[hybrid DFT (HSE06)] TiMnRhGe (F-43m), +1.6% biaxial strain in the (001) plane: density = 8.691 g/cm³, mean distance to the nearest neighbour = 2.585 Å, shortest distance from Ge to its first shell of neighbours = 2.585 Å, longest distance from Ge to its first shell of neighbours = 2.585 Å, strain normal to the (001) plane = -1.092 %